Computed values

V4SnC2S in P-6m2 | DFT (r2SCAN) | number of electrons in occupied 3d states per V atom: 3.9 | occupied V 3d band center relative to the Fermi level: -2.86 eV | number of electrons in occupied 5s states per Sn atom: 1.4 | occupied Sn 5s band center relative to the Fermi level: -7.86 eV | number of electrons in occupied 5p states per Sn atom: 2.8 | occupied Sn 5p band center relative to the Fermi level: -3.93 eV
Al$_2$MnPdPt$_2$Ti$_2$ in P$\bar{4}$m2 | DFT (r2SCAN) | number of electrons in occupied 3d states per Ti atom: 2.8 | occupied Ti 3d band center relative to the Fermi level: -2.52 eV | number of electrons in occupied 3d states per Mn atom: 5.8 | occupied Mn 3d band center relative to the Fermi level: -2.32 eV | number of electrons in occupied 4d states per Pd atom: 9.3 | occupied Pd 4d band center relative to the Fermi level: -3.86 eV
AsLa$_7$S$_5$ in Cmcm | r2SCAN+rVV10 | number of electrons in occupied 5d states per La atom: 2.1 | number of electrons in occupied 4f states per La atom: 0.2 | occupied La 4f band center relative to the Fermi level: -2.34 eV | number of electrons in occupied 4s states per As atom: 1.5 | occupied As 4s band center relative to the Fermi level: -10.68 eV | number of electrons in occupied 4p states per As atom: 3.7
Cs$_4$F$_{10}$Mn$_3$ in I4/mmm | r2SCAN+U | number of electrons in occupied 5p states per Cs atom: 5.9 | band center ε_5p − E$_{VBM}$ of occupied Cs states: -6.79 eV | number of electrons in occupied 3d states per Mn atom: 5.1 | band center ε_3d − E$_{VBM}$ of occupied Mn states: -1.70 eV | number of electrons in occupied 2p states per F atom: 5.8 | band center ε_2p − E$_{VBM}$ of occupied F states: -3.48 eV
C12H16Cl2CuN4O4 in P21/c | r2SCAN+rVV10 | number of electrons in occupied 2p states per N atom: 3.8 | band center ε_2p − E$_{VBM}$ of occupied N states: -5.79 eV | number of electrons in occupied 1s states per H atom: 0.5 | band center ε_1s − E$_{VBM}$ of occupied H states: -6.87 eV | number of electrons in occupied 3d states per Cu atom: 9.2 | band center ε_3d − E$_{VBM}$ of occupied Cu states: -2.07 eV
Au$_2$SnSr$_2$ in C2/c | DFT (r2SCAN) | number of electrons in occupied 5d states per Au atom: 9.8 | occupied Au 5d band center relative to the Fermi level: -4.80 eV | number of electrons in occupied 5s states per Sn atom: 1.7 | occupied Sn 5s band center relative to the Fermi level: -7.33 eV | number of electrons in occupied 5p states per Sn atom: 3.8 | occupied Sn 5p band center relative to the Fermi level: -2.22 eV
CdTlCsF6 in Imma | DFT (r2SCAN) | number of electrons in occupied 4d states per Cd atom: 9.9 | band center ε_4d − E$_{VBM}$ of occupied Cd states: -5.00 eV | number of electrons in occupied 2p states per F atom: 5.7 | band center ε_2p − E$_{VBM}$ of occupied F states: -2.19 eV
ordered K$_{1.5}$Na$_{0.5}$AgH$_3$ in P$\bar{3}$m1 | DFT (r2SCAN) | number of electrons in occupied 3p states per K atom: 6.0 | band center ε_3p − E$_{VBM}$ of occupied K states: -13.54 eV | number of electrons in occupied 4d states per Ag atom: 9.8 | band center ε_4d − E$_{VBM}$ of occupied Ag states: -3.31 eV | number of electrons in occupied 1s states per H atom: 1.5 | band center ε_1s − E$_{VBM}$ of occupied H states: -2.04 eV